Simulation summary

crystal	symmetry	method	remark	formation energy [eV per atom]
Cs4PI	R-3m	GGA-PBEsol	-	-0.70
RaAl2H6	R3m	PET-MAD-S 1.6 (machine-learned potential)	-	-0.05
Hg8S6TeSe	Pm	PET-MAD-S 1.6 (machine-learned potential)	-	-0.22
Sc2TaRu3Si3	Amm2	mBEEF	-	-0.82
Ag2ZnSn	I-4m2	r2SCAN meta-GGA	-	0.10
ordered Pd5Mg0.5Zn0.5	C2/m	MACE-MPA-0 (machine-learned potential)	-	-0.28
Cu2ZnY2Se5	Cm	r2SCAN meta-GGA	-	-1.12
V8Te3Se	I4mm	r2SCAN+D3(BJ)	-	-0.26
Nb2IrCu	P4/mmm	r2SCAN meta-GGA	-	-0.22
defect chalcopyrite HgAl2Se4	I-4	PET-OMAD-S (machine-learned potential)	-	-0.67
TaIrSn	F-43m	r2SCAN meta-GGA	-	-0.63
SnCoGe	F-43m	revTPSS	-	-0.12
In4Al2PBi5	P3m1	PET-OMAD-S (machine-learned potential)	-	0.08
Li2Ni3Si	R-3m	HSE06 hybrid DFT	-	-0.29
Sr2Mg2PdPtSi4	C222	HSE06 hybrid DFT	-	-0.63
Ba4As2BrI	R-3m	mBEEF	-	-1.84
Fe3NiCo2	Cmmm	HSE06 hybrid DFT	doubtful: the cell isn't fully relaxed	-0.35
YRu	Pm-3m	HSE06 hybrid DFT	-	-0.42
MgRu2ZnGa2	P-3m1	BEEF-vdW	-	-0.18
ordered Ga0.5Al0.5Te	P-6m2	r2SCAN+D3(BJ)	-	-0.42
BaNi2Ga2	I4/mmm	SevenNet-0 (machine-learned potential)	-	-0.29
BaCu4P2	Cmmm	r2SCAN+SOC	-	-0.49
CuAgBi	P6_3mc	PET-OMAD-S (machine-learned potential)	doubtful: it relaxed to a cell whose proportions differ from the given one's by over 8%	0.23
In3AlP4	R3m	GGA-PBEsol	-	-0.28